r²SCAN predicts that the (110) surface of CaNiIn4 (Cmcm) (12.7 Å film) has a work function Φ of 3.76 eV.